First-principles data

formula & space group & case & method & remark & result & expt. \\
\hline
Si5C3Ge2 & Imm2 & +1% strain applied along the [001] axis & DFT (LDA) & - & density of states within about 0.2 eV of the Fermi level 0.145 states/eV per atom & - \\
Ge3C & P-3m1 & - & DFT (LDA) & doubtful & density of states within about 0.2 eV of the Fermi level 0.097 states/eV per atom & - \\
Ti3TaSi4 & Pmmm & - & WC & - & density of states within about 0.2 eV of the Fermi level 0.592 states/eV per atom & - \\
RuNiAl2 & P4/mmm & +2% biaxial strain in the (110) plane, other dimensions held & DFT-PBE & - & density of states within about 0.2 eV of the Fermi level 0.361 states/eV per atom; mean Fermi velocity 5.168 10⁵ m/s & - \\
3R-calcium disilicide & R-3m & relaxed from R-3m polymorph 1 & DFT (LDA) & - & density of states within about 0.2 eV of the Fermi level 0.250 states/eV per atom; mean Fermi velocity 4.178 10⁵ m/s & - \\
fcc gold & - & - & revPBE & - & density of states within about 0.2 eV of the Fermi level 0.295 states/eV per atom; mean Fermi velocity 13.26 10⁵ m/s; shear modulus (Hill average) 17.48 GPa; Young's modulus (Hill average) 50.11 GPa; elastic constant C11 138.8 GPa; elastic constant C12 118.0 GPa & shear modulus 28 GPa (fcc, 293 K), Young's modulus 79 GPa (annealed), C11 191 GPa (cubic, 298 K), C12 163.8 GPa (fcc, single crystal, 298 K, adiabatic) \\
BaGeCO & P3m1 & - & DFT-r2SCAN & - & density of states within about 0.2 eV of the Fermi level 0.871 states/eV per atom; mean Fermi velocity 2.332 10⁵ m/s & - \\
Al2IrLi & Fm-3m & - & optB88-vdW & - & density of states within about 0.2 eV of the Fermi level 0.391 states/eV per atom; mean Fermi velocity 7.774 10⁵ m/s & - \\